Q: What does r²SCAN on r²SCAN+rVV10 geometries give for an O atom (in a molecule with no bond to the surface; bonded to C; accepting 2 H bonds from O) of intact adsorbed acetylacetone (enol) on SiO2(101) (α-cristobalite, OSiMe3: 2.4 nm⁻², OH: 2.4 nm⁻²) (coverage 0.61 per nm²) (remark: one of several forms of this termination; at best metastable, as a reacted form is lower)?
A: The net Bader charge of the oxygen atom in the ground state is -1.21 e, the Q_Bader of O (final state, incl. core-hole charge) is -0.73 e and the Bader electrons gained by the adsorbate upon core-hole creation (overestimates the charge transfer) is 0.10.

Task: estimate the LAK on r²SCAN geometries result for an In atom (bonded to 5 O; to 6 O without the defect; 2.42 Å from the defect) at an O vacancy holding two H (charge 0; as two H on metals; the missing O was bonded to 3 In and 1 Zn; nearest metals In at 2.1 Å, In at 2.3 Å, Zn at 2.3 Å, In at 2.4 Å and Zn at 2.9 Å) in InGaZnO4 in the amorphous phase (remark: such values missed their lab check, which had only other elements; a learned potential made the glass; includes a lasting rearrangement of the glass).
Answer: ¹¹⁵In quadrupole coupling C_Q (eQV_zz/h) -162 MHz

Q: What does r²SCAN+rVV10 give for a gain peak (mostly the As-H stretch of AsH2 bonded to Si) in the infrared difference spectrum (after less before, reacting groups only, field normal to the surface, 20 cm-1 line width) of the step AsH3(g) → AsH2* + H* (at the two atoms of one dimer (bare Si and bare Ge)) on (2×1) reconstruction of clean Si(001) (2.4 nm² cell) (remark: not checked against measurements; this method's intensities are noisy on Si and Ge, and weak ones by twofold or more; the product may have lower forms)?
A: The gain in integrated IR intensity per cell, taken as that of one line of matching height is 3.8 km/mol.

Task: estimate the HSE result for a substitutional indium impurity at the hafnium site paired with an oxygen-site vacancy in m-HfO2 (charge -2, spin 1/2, on the O site with 3 Hf at a mean 2.08 Å, about C1 symmetry, nucleus: Hf with 7 O at 2.04 to 2.26 Å, 3.57 Å from the atom with the most spin).
Answer: atomic spin population (Voronoi partitioning) 0.008 electrons and integrated d spin density inside the atomic PAW sphere 0.008 electrons